Calculated properties

RuTi [Pm-3m, no. 221], vacancy-assisted Al migration, substitutional on the Ru site, paired with V_Ru / RPBE on r2SCAN geometries (remark: not checked against measurements; a structure wasn't relaxed in its final electronic state) / solute-vacancy binding energy (positive if they attract): 0.03 eV
zirconium(III) nitride [Fm-3m, no. 225], vacancy-assisted Cu migration, substitutional on the Zr site, paired with V_Zr / r²SCAN (remark: not checked against measurements) / solute-vacancy binding energy (positive if they attract): 0.21 eV
dititanium nitride [P4₂/mnm, no. 136], vacancy-assisted Ni migration, substitutional on the Ti site, paired with V_Ti / RPBE on r2SCAN geometries (remark: not checked against measurements) / solute-vacancy binding energy (positive if they attract): 0.48 eV
nickel monoaluminide [Pm-3m, no. 221], vacancy-assisted Ga migration, substitutional on the Ni site, paired with V_Ni / RPBE on r2SCAN geometries (remark: not checked against measurements) / solute-vacancy binding energy (positive if they attract): 0.09 eV